Compound  Symmetry  Theory  Result
trigonal Sr2LaFe3O9  P-3m1  HSE06  optical dielectric constant 14.6; optical refractive index 3.82; optical birefringence 0.990; below-gap reflectance 0.342; electronic polarizability 34.1 Å³ per formula unit
monoclinic K2BeI4  P21/m  r2SCAN+rVV10  volume 38 Å³/atom